Computed values

HSE06 on r2SCAN geometries predicts that an In atom (bonded to 5 O at 2.03 to 2.32 Å) in low-density amorphous InGaZnO₄ (4.75 g/cm³) (sample 4, generated by quenching, no defect introduced) (remark: such values missed their lab check, which had only other elements; a learned potential made the glass) has a nuclear quadrupole interaction constant C_Q(¹¹⁵In) of 300 MHz.